DFT results

near-surface outward diffusion of atomic N in the Sc-terminated ScSi(010) slab, axes c < a < b, 10.3×10¹⁴ N atoms/cm² adlayer (6 per cell), weakest-bound atom, others on the surface, most stable site 2.15–4.3 Å deep → most stable site ≤ 2.15 Å deep / BEEF-vdW on rescaled rev-vdW-DF2 geometries (remark: not checked against measurements; a host atom moved far off its site) / overall barrier (without zero-point energy): 1.21 eV
a-InZnO (In:Zn = 5:1), In atom (bonded to 6 O; 3.50 Å from the defect) at an O vacancy (charge +2; the missing O was bonded to 3 In and 1 Zn; nearest metals In at 2.2 Å, In at 2.3 Å, Zn at 2.7 Å, In at 2.7 Å and In at 3.4 Å) / r2SCAN (remark: such values missed their lab check, which had only other elements; a learned potential made the glass) / quadrupole coupling C_Q of ¹¹⁵In: -81 MHz / field-gradient asymmetry η: 0.89
P_Si + H near the 4H-SiC/SiO₂ interface (polar faces), 5.8 Å from the SiO₂/4H-SiC(0001) Si-face interface (interface 1), on the 4H-SiC side / r2SCAN (remark: one site in one model; the passivant doesn't stay bonded at the defect; not checked against measurements) / passivation reaction energy (negative if exothermic) exchanging atoms with H2 molecules (Fermi level at mid-gap of 4H-SiC): 2.06 eV
a-In–Ga–Zn–O with cation ratio In:Ga:Zn = 1:3:6, O atom (bonded to 1 In, 1 Ga and 2 Zn; 3.23 Å from the defect) at interstitial H (charge -1; as H on metal; nearest metals Zn at 1.6 Å, In at 2.2 Å, Zn at 2.6 Å, Ga at 2.7 Å and Ga at 3.1 Å) / r2SCAN (remark: not checked against measurements; a learned potential made the glass; usually not the lowest form at this charge; includes a lasting rearrangement of the glass; without the cell's charged background, about 0.2 eV higher per unit of positive charge; with the core hole its sign may differ) / initial-state O 1s binding-energy shift (relative to its element's mean in the defect-free film): -0.29 eV / initial-state O 1s binding-energy shift (relative to the same atom without the defect): -0.19 eV
Zn/Zr co-substituted GaN in the layered hexagonal phase, kept flat, with cation-site fractions of 8.33% and 8.33%, respectively, in-plane lattice fixed to that of wurtzite (0001) at 0% biaxial strain, one Ga₄₀Zn₄Zr₄N₄₈ special quasirandom structure / PBEsol (remark: not checked against measurements) / energy relative to the wurtzite film: 423.1 meV per formula unit
a P vacancy near the interface of Al2O3 on In-terminated InP(001), 4.9 Å into the InP from interface 2, the lower cation-terminated (001) face of InP against Al2O3, at a site bonded to 4 In / TASK (remark: one site in one model; the same calculation in HSE06 missed its lab check) / effective correlation energy U (charge +2): -0.41 eV / effective correlation energy U (charge +1): 1.18 eV / effective correlation energy U (charge 0): -0.25 eV
T-phase (P42/nmc) ZrO₂ (101) film with 6 layers of metal ions and vacuum on both sides, indexed on a 3.6 × 3.6 × 5.2 Å cell, clean, co-doped with 1 Nb for Zr and 1 N for O per 45 Å² cell in the second cation layer / r2SCAN on r2SCAN+rVV10 geometries (remark: the same calculation in r2SCAN+rVV10 missed its lab check) / segregation energy from the film's middle (negative if favorable): -0.126 eV per Nb
clean Cu(111), C atom (bonded to 3 H and C) of intact adsorbed AlH3(NEtMe2), adsorption density 1.14 nm⁻² / r2SCAN ΔSCF on r2SCAN+rVV10 geometries (remark: not checked against measurements; at best metastable, as a reacted form is lower) / initial-state part of the C 1s shift (relative to C bonded to 3 H and C in gaseous AlH3(NEtMe2), after adding the adsorbate-free surface's work function): 1.34 eV
ferroelectric TaLiO₃, Pb-on-Ta substitution (PbTa) / DD-RSH-CAM / distance from the Pb atom to its nearest neighbour, O (charge +3): 2.03 Å / displacement of the Pb atom from the lattice site (charge +3): 0.13 Å / distance from the Pb atom to its nearest neighbour, O (charge -1): 2.07 Å / displacement of the Pb atom from the lattice site (charge -1): 0.01 Å / distance from the Pb atom to its nearest neighbour, O (charge -3): 2.29 Å / displacement of the Pb atom from the lattice site (charge -3): 0.18 Å
WS2, recoiling W atom, 2H polytype, bonded to 6 S, 150-atom cell at 0 K, at r2SCAN+rVV10's lattice, kicked along [-0.32 1 -0.68 -0.47], 16° from pointing at a bonded neighbour, on a line that passes 0.7 Å from the S atom 2.3 Å ahead / r2SCAN molecular dynamics (remark: not checked against measurements) / threshold displacement energy (for any lasting damage): 18.0 eV / threshold displacement energy (for a Frenkel pair, not necessarily of the struck atom): 18.0 eV
hexagonal La₂O₃, Y-on-La substitution next to an O vacancy (YLa–VO), minimum-energy configuration at every charge state / HSE06 (remark: not checked against measurements) / change in formation energy at a hydrostatic volume change of -1.5% (charge +2, Fermi level at the valence band top): -26 meV / change in formation energy at a hydrostatic volume change of +1.5% (charge +2, Fermi level at the valence band top): 8 meV / change in formation energy at -2% biaxial strain in the (001) plane (charge +2, Fermi level at the valence band top): -142 meV / change in formation energy at +2% biaxial strain in the (001) plane (charge +2, Fermi level at the valence band top): 233 meV / change in formation energy at -1% strain under uniaxial stress along [100] in the most favourable orientation (charge +2, Fermi level at the valence band top): 43 meV / change in formation energy at +1% strain under uniaxial stress along [100] in the most favourable orientation (charge +2, Fermi level at the valence band top): 39 meV
Pd at the Σ7 (321)[-111] symmetric tilt grain boundary in bcc Mo, one solute atom per 0.93 nm² / PBEsol (remark: only its sign in r2SCAN was checked against measurements) / Rice-Wang change in the work of separation per solute atom (negative if embrittling) (solute at its most stable site on either fracture surface): -0.55 eV
a-In–Ga–Zn–O with cation ratio In:Ga:Zn = 1:3:2, In atom (neighbours O at 2.08, 2.09, 2.10, 2.17, 2.38 and 2.39 Å; nearest metal Zn at 2.94 Å; 2.59 Å from the defect) at interstitial H (charge +1; as a hydroxyl; nearest metals Zn at 2.3 Å, In at 2.6 Å, Ga at 2.8 Å, Zn at 2.9 Å and Ga at 2.9 Å) / r2SCAN ΔSCF (remark: not checked against measurements; a learned potential made the glass; includes a lasting rearrangement of the glass; without the cell's charged background, about 0.2 eV higher per unit of positive charge) / core-level In 3d binding-energy shift (relative to its element's mean in the defect-free film): -0.09 eV
diamond cubic Si, substitutional In impurity next to an interstitial C atom (In_Si–Cᵢ), net spin moment: 1 μB for charge 0, 0 μB for charge -1 / r2SCAN (remark: such values missed their lab check) / emission width at 0 K (electron capture at charge 0): 0.11 eV / emission width at 0 K (hole capture at charge -1): 0.11 eV
(0001) face of beta-Si₃N₄ bearing 6.0 OH and 6.0 NH species per square nanometre, B atom (bonded to 3 Cl, and to O of the surface) of intact adsorbed BCl3, adsorption density 0.67 nm⁻² / PBEsol ΔSCF on r2SCAN+rVV10 geometries (remark: not checked against measurements; the surface is metastable, as it has a lower form; a bond of the surface opens) / core-level B 1s binding-energy shift (relative to B bonded to 3 Cl in gaseous BCl3): -1.86 eV
GeSe in non-crystalline form, reaction Ge-Se + H2O → Ge-OH + H-Se of one molecule with one Ge-Se bond, molecular precursor state at one 89° Ge–Se–Ge bridge selected for a low transition state, bond to be broken 2.52 Å, 3 Se on the attacked Ge, 2 Ge on the leaving Se / r2SCAN+rVV10 (remark: a learned potential made the glass) / Bader charge of the attacked Ge: 0.71 e / Bader charge of the leaving Se: -0.55 e / Bader charge of the molecule's O: -1.25 e / Bader charge of the transferred H: 0.59 e
pristine NiSi(010) in the Pnma setting with b as the smallest lattice parameter, C atom (bonded to H and 2 C, and to Si of the surface; one of 2 alike) of intact adsorbed CpH, adsorption density 0.89 nm⁻² / PBEsol ΔSCF on r2SCAN+rVV10 geometries (remark: its lab check passed, but had no case like this; the thin slab distorts; the surface is metastable, as it has a lower form) / core-level C 1s binding energy (from the Fermi level, calibrated to one measured line): 284.12 eV
4H-SiC [P63mc], interstitial Au, 4H polytype, charge 0, spin 1/2, about C1 symmetry, nucleus: Si with 4 C at 1.85 to 1.91 Å and 1 Si at 2.45 Å, 2.45 Å from the atom with the most spin / DD-PBE0 on HSE06 geometries (remark: this charge is never the stable one; the isotropic part lacks core polarization) / isotropic ²⁹Si hyperfine coupling a: -23.3 MHz / axial ²⁹Si hyperfine coupling b (A∥ = a + 2b): -0.35 MHz
unsupported 8-cation-layer (011) slab cleaved from ferroelectric o-HfO₂ (Pca21), polarization along c, 1 OH⁻ adsorbed on the positive surface and 1 H⁺ on the negative surface per 37 Å² cell / r2SCAN+rVV10 (remark: not checked against measurements; the bare film is only metastable; sensitive to the arrangement of H) / change in ionisation energy from the bare film (from the bulk band edge, mean of both faces): 0.49 eV
Ta(NtBu)(NEt2)3 adsorbed on bare GaN(10-10), coverage 0.55 per nm², intact / HSE06-D3//r2SCAN+rVV10 (remark: not checked against measurements; partly dissociated, with a bond stretched by over 18%) / adsorption energy (negative if bound): -4.03 eV
clean (001) face of TiSi₂ in the C54 structure, C atom (bonded to H, 2 C and Zr; one of 5 alike) of intact adsorbed ZrCp(NMe2)3, adsorption density 0.64 nm⁻² / r2SCAN ΔSCF on r2SCAN+rVV10 geometries (remark: not checked against measurements; the thin slab distorts; the surface is metastable, as it has a lower form; at best metastable, as a reacted form is lower) / initial-state part of the C 1s shift (relative to C bonded to H, 2 C and Zr in gaseous ZrCp(NMe2)3, after adding the adsorbate-free surface's work function): 0.91 eV
am-In₂O₃, O atom (bonded to 4 In; 3.77 Å from the defect) at an O vacancy (charge +2; the missing O was bonded to 3 In; nearest metals In at 2.1 Å, In at 2.2 Å, In at 2.4 Å, In at 2.8 Å and In at 3.3 Å) / HSE06 on r2SCAN geometries (remark: such values missed their lab check; a learned potential made the glass) / quadrupole coupling C_Q of ¹⁷O: -1.42 MHz
B4 ZnO, interstitial Na atom (Naᵢ), q = +1, n_def = 1 × 10²⁰ cm⁻³, no scattering by free carriers / r2SCAN + T-matrix and Boltzmann transport (remark: this method missed its lab check on dopants that give free carriers; the defect's scattering is probably a little low) / mean phonon-defect scattering rate from the force-constant change alone (1.5 THz): 2.7 ns⁻¹ / mean phonon-defect scattering rate from the force-constant change alone (2 THz): 11 ns⁻¹ / mean phonon-defect scattering rate from the force-constant change alone (3 THz): 61 ns⁻¹ / mean phonon-defect scattering rate from the force-constant change alone (4 THz): 83 ns⁻¹
3C-GaP, Sb-on-Ga substitution (SbGa), charge -1, spin 1/2, about C3v symmetry, nucleus: P with 4 Ga at 2.34 to 2.36 Å, 5.51 Å from the atom with the most spin, mean of 3 alike / r2SCAN on HSE06 geometries / net spin on the atom (in its Voronoi cell): 0.010 electrons
clean Ru(0001), band of the Co-C stretch of CH bonded to two C and Co (mixed with the skeletal bend at CH bonded to two C and Co; one mode per cell) at the reacting site after the step CoCp(CO)2 → Co(C5H5)(CO)* + CO*, 1.0 nm² supercell / r2SCAN+rVV10 (remark: such values missed their lab check in r2SCAN+rVV10; the product may have lower forms) / harmonic wavenumber: 358 cm-1 / harmonic wavenumber with D in place of H: 337 cm-1
TS of the oxidative addition RhH(PF₃)₃(g) + Si₂H₆(g) → RhH(SiH₃)₂(PF₃)₃(g), singlet pathway / ωB97X-D3(BJ) / magnitude of the imaginary frequency: 112 cm-1 / total Hirshfeld charge on the first reactant's atoms: 0.06 e
aqueous ligand substitution [WO₂(C₂H₄NO₂)(OH)₂]⁻ + C₂H₅NO₂ → [WO₃(C₂H₄NO₂)(C₂H₅NO₂)]⁻ + H₂O, ligand, in any protonation state: glycinate / r2SCAN-D4/SMD//B3LYP-D4 with 12 explicit outer waters (remark: not checked against measurements, and ωB97M-V/SMD's mean absolute error on binding constants is 2.5 log units) / log10 of the equilibrium constant at 25 °C: -0.4
one C atom on defective freestanding ML 1H-MoS₂ (single S vacancy in the top plane), activated complex for permeation / r2SCAN+rVV10 (remark: bonds of the sheet break open; new bonds form within the sheet) / deformation energy of the sheet: 4.94 eV / net spin moment: 0.00 μB
surface step Al(CH₃)₂Cl* → Al(CH₃)Cl* + CH₃* on NiAl(110), aluminum/nickel-terminated, precovered by 1.2 iPr-dad per nm², 1.64 nm² cell, iPr-dad: 1,4-diisopropyl-1,4-diazabutadiene / optB88-vdW//rev-vdW-DF2 (remark: the same calculation in rev-vdW-DF2 missed its lab check on clean surfaces' barriers; the clean surface's cell may differ in width) / energy of the transition state less that on the clean surface, both relative to the gas: -0.04 eV
interstitial hydrogen near the interface between Si₃N₄ and Si(111), d = 0.1 Å from interface 2 into a-Si₃N₄, bonding: 1 N (q = +1), 1 Si (q = -1) / HSE06 (remark: one site in one model) / net spin moment (charge state +1): 0.00 μB / length of the H atom's shortest bond, to N (charge state +1): 1.027 Å / intrinsic atomic orbital (IAO) charge of the H atom (charge state +1): 0.29 e
a-GaZnO (Ga:Zn = 2:1), O atom (bonded to 3 Ga; 2.88 Å from the defect) at an O vacancy holding one H (charge -1; as H on metal; the missing O was bonded to 3 Ga; nearest metals Ga at 1.6 Å, Ga at 1.7 Å, Ga at 2.2 Å, Zn at 3.3 Å and Ga at 3.5 Å) / r2SCAN (remark: not checked against measurements; a learned potential made the glass; metals trap two of the electrons; without the cell's charged background, about 0.2 eV higher per unit of positive charge; with the core hole its sign may differ) / initial-state O 1s binding-energy shift (relative to its element's mean in the defect-free film): 0.02 eV / initial-state O 1s binding-energy shift (relative to the same atom without the defect): -0.35 eV
a-InGaO (In:Ga = 3:1), O atom (bonded to 4 In at 2.15 to 2.23 Å), defect-free, melt-quenched sample 7 / r2SCAN (remark: such values missed their lab check; a learned potential made the glass) / quadrupole coupling C_Q of ¹⁷O: -2.18 MHz / field-gradient asymmetry η: 0.74